First-principles data

## Zn₂₃TiSe₂₄ (P3m1, #156), (112̄0) surface plane
r2SCAN results
remark: on the Zn11TiSe12 side of (11−20), next to Ti
energy barrier for dissociating gaseous CH₄ on the surface (r²SCAN): 0.86 eV
r2SCAN activation energy for dissociation of adsorbed CH₄: 1.22 eV
ETS for CH₄ dissociation in r2SCAN: 0.86 eV
E_ads(dissociated CH₄, adjacent fragments, r2SCAN): 0.33 eV

## Ti₅Si₃B (P6₃/mcm, #193), (0001) surface plane
r2SCAN results
remark: on the Ti side of (0001), next to Ti
energy barrier for dissociating gaseous CH₄ on the surface (r²SCAN): 0.16 eV
r2SCAN activation energy for dissociation of adsorbed CH₄: 0.51 eV
ETS for CH₄ dissociation in r2SCAN: 0.16 eV
E_ads(dissociated CH₄, adjacent fragments, r2SCAN): -0.77 eV

## SrO (P6₃/mmc, #194), (101̄0) surface plane
r2SCAN results
remark: on (10−10), C next to Sr, H to O and Sr
energy barrier for dissociating gaseous CH₄ on the surface (r²SCAN): 0.27 eV
r2SCAN activation energy for dissociation of adsorbed CH₄: 0.47 eV
ETS for CH₄ dissociation in r2SCAN: 0.27 eV

## Na8HfO6 (R-3), (0001) surface
r2SCAN results
remark: on (0001), C next to Na, H to Na and O
energy barrier for dissociating gaseous CH₄ on the surface (r²SCAN): 0.36 eV
r2SCAN activation energy for dissociation of adsorbed CH₄: 0.45 eV
ETS for CH₄ dissociation in r2SCAN: 0.36 eV

## LaNiSi2 (Cmcm), (131) surface
r2SCAN results
remark: on (131), C next to La and Ni, H to Ni
energy barrier for dissociating gaseous CH₄ on the surface (r²SCAN): 0.77 eV
r2SCAN activation energy for dissociation of adsorbed CH₄: 0.99 eV
ETS for CH₄ dissociation in r2SCAN: 0.77 eV

## Nd₈O₉Se₃ (P2₁/m, #11), (221̄) surface plane
r2SCAN results
remark: on (22−1), C next to Nd, H to O
energy barrier for dissociating gaseous CH₄ on the surface (r²SCAN): 0.39 eV
r2SCAN activation energy for dissociation of adsorbed CH₄: 0.65 eV
ETS for CH₄ dissociation in r2SCAN: 0.39 eV
E_ads(dissociated CH₄, adjacent fragments, r2SCAN): 0.14 eV

## Ca₂ThB₆C₆ (Pbam, #55), (001) surface plane
r2SCAN results
remark: on (001), next to Th
energy barrier for dissociating gaseous CH₄ on the surface (r²SCAN): 0.28 eV
r2SCAN activation energy for dissociation of adsorbed CH₄: 0.53 eV
ETS for CH₄ dissociation in r2SCAN: 0.28 eV

## Ti₅BSb₃ (P6₃/mcm, #193), (101̄0) surface plane
r2SCAN results
remark: on (10−10), next to Ti
energy barrier for dissociating gaseous CH₄ on the surface (r²SCAN): 0.34 eV
E_ads(dissociated CH₄, adjacent fragments, r2SCAN): -0.26 eV
ETS for CH₄ dissociation in r2SCAN: 0.34 eV

## Sr₂Ge (Fm3̄m, #225), (110) surface plane
r2SCAN results
remark: on (110), C next to Sr, H to Ge and Sr
energy barrier for dissociating gaseous CH₄ on the surface (r²SCAN): 1.03 eV
r2SCAN activation energy for dissociation of adsorbed CH₄: 1.18 eV
ETS for CH₄ dissociation in r2SCAN: 1.03 eV

## LuY₂Ni (Pnma, #62), (010) surface plane
r2SCAN results
remark: on (010), next to Y
energy barrier for dissociating gaseous CH₄ on the surface (r²SCAN): 0.52 eV
r2SCAN activation energy for dissociation of adsorbed CH₄: 0.67 eV
ETS for CH₄ dissociation in r2SCAN: 0.52 eV

## TiNi₅Pt₅ZnAl₈ (I4̄, #82), (120) surface plane
r2SCAN results
remark: on (120), C next to Ti, H to Ni and Ti
energy barrier for dissociating gaseous CH₄ on the surface (r²SCAN): 0.49 eV
r2SCAN activation energy for dissociation of adsorbed CH₄: 0.78 eV
ETS for CH₄ dissociation in r2SCAN: 0.49 eV
E_ads(dissociated CH₄, adjacent fragments, r2SCAN): 0.05 eV

## Ti₂Nb₃Al₂Si₂ (Pnma, #62), (101) surface plane
r2SCAN results
remark: on (101), next to Nb and Ti
energy barrier for dissociating gaseous CH₄ on the surface (r²SCAN): 0.18 eV
r2SCAN activation energy for dissociation of adsorbed CH₄: 0.50 eV
ETS for CH₄ dissociation in r2SCAN: 0.18 eV

## ThRh₂As (Pnma, #62), (201) surface plane
r2SCAN results
remark: on (201), next to Rh
energy barrier for dissociating gaseous CH₄ on the surface (r²SCAN): 0.70 eV
r2SCAN activation energy for dissociation of adsorbed CH₄: 0.92 eV
ETS for CH₄ dissociation in r2SCAN: 0.70 eV
E_ads(dissociated CH₄, adjacent fragments, r2SCAN): 0.24 eV

## Sc₄Ru₃Ga (Im3̄m, #229), (110) surface plane
r2SCAN results
remark: on the Sc2RuGa side of (110), C next to Ru and Sc, H to Ru
energy barrier for dissociating gaseous CH₄ on the surface (r²SCAN): 0.27 eV
r2SCAN activation energy for dissociation of adsorbed CH₄: 0.38 eV
ETS for CH₄ dissociation in r2SCAN: 0.27 eV

## Y5Ni3 (Cmcm), (010) surface
r2SCAN results
remark: on (010), C next to Y, H to Ni and Y
energy barrier for dissociating gaseous CH₄ on the surface (r²SCAN): 0.66 eV
r2SCAN activation energy for dissociation of adsorbed CH₄: 0.76 eV
ETS for CH₄ dissociation in r2SCAN: 0.66 eV

## Rh₅Bi₈ (C2/m, #12), (110) surface plane
r2SCAN results
remark: on (110), next to Rh
energy barrier for dissociating gaseous CH₄ on the surface (r²SCAN): 1.4 eV
E_ads(dissociated CH₄, adjacent fragments, r2SCAN): 1.29 eV
ETS for CH₄ dissociation in r2SCAN: 1.40 eV